compound	symmetry	case	method	remark	result
NaFeF3	Cmcm	(011) surface, ending in F over F and F	r2SCAN+U	-	outer atoms move out from slab middle (F) -0.12 Å
LuFe2Si2	I4/mmm	(001) surface, ending in half a plane of Lu over Si	r2SCAN	-	outer atoms move out from slab middle (Lu) -0.30 Å
vanadium dihydride	I4/mmm	(101) surface plane, H termination above V	r2SCAN	-	outer atoms move out from slab middle (H) 0.28 Å
Bi₂Y₆SbTe₃	C2/m	(100) surface plane, Y₂BiTe termination above Y₂SbTe	r2SCAN+rVV10	-	surface energy 0.59 J/m2
In₇Pd₃	Im3̄m	(110) surface plane, a half layer of In termination above Pd	r2SCAN	-	tensile surface stress averaged over directions 0.1 N/m
gallium antimonide-I	-	pair made of a silicon-for-antimony substitution and the hydrogen interstitial	HSE06	the host may rearrange around H_i(-1)	binding energy (positive if they attract) (Fermi level at the conduction band's bottom) 0.32 eV
monoclinic hafnia	P2₁/c	pair made of a carbon-for-oxygen substitution and the oxygen vacancy	r2SCAN	-	lowest energy found relative to the nearest pair (charge 0, 3.56 Å apart) 1.17 eV; lowest energy found relative to the nearest pair (charge 0, 4.03 Å apart) 0.71 eV; lowest energy found relative to the nearest pair (charge 0, 4.17 Å apart) 1.03 eV; lowest energy found relative to the nearest pair (charge 0, 4.26 Å apart) 0.68 eV; lowest energy found relative to the nearest pair (charge 0, 4.61 Å apart) 1.18 eV; lowest energy found relative to the nearest pair (charge 0, 4.72 Å apart) 1.22 eV
In₃AgAs₂S₂	P4̄m2	(112) surface plane, S (out of AsS) termination above In, As (out of AsS) and AgIn	r2SCAN+rVV10	-	calculated gap at face 0.18 eV